First-principles data

Compound & Case & Method & Remark & ²H quadrupole coupling C_Q (eQV_zz/h) [MHz] & EFG asymmetry parameter η \\
\hline
a-InGaZnO₄ cooled at a rate of 3 × 10¹² K/s & H atom (neighbours Zn at 1.81 Å (which has 4 O), Zn at 1.97 Å (4 O), Ga at 2.03 Å (5 O); nearest O at 2.54 and 2.55 Å) at interstitial H (charge -1; as H on metal; nearest metals Zn at 1.8 Å, Zn at 2.0 Å, Ga at 2.0 Å, Ga at 2.8 Å and Zn at 3.1 Å) & HSE06 on r2SCAN geometries & such values missed their lab check, which had only other elements; a learned potential made the glass; usually not the lowest form at this charge & 0.032 & 0.58 \\